First-principles data

1. barium lanthanum tantalum oxide Ba2LaTaO6 (R-3): DFT-r2SCAN calculated band gap E_g 4.21 eV
2. lead iron oxide Pb2Fe5O9 (P-3m1): DFT-r2SCAN formation enthalpy -1.49 eV atom⁻¹
3. mercury gallium sulfide Hg3Ga6S11 (P1): DFT-r2SCAN crystallographic density D_x 4.84 g/cc, formation energy with respect to competing phases 53 meV per atom, atomisation energy per atom 3.17 eV atom⁻¹
4. intermetallic YMnAl (Imma): DFT-r2SCAN atomic volume 20.1 Å3/atom